compound, space group, system, theory, result
CuZn2GaTe4, I-42m, -, Slack's formula on r2SCAN+rVV10's elastic constants, "κ_L (Slack, 300 K) 3.2 W/mK"
PdZr23N12, Pmm2, spin polarisation off, DFT-r2SCAN, electronic density of states at the Fermi level N(E_F) 0.487 per eV per atom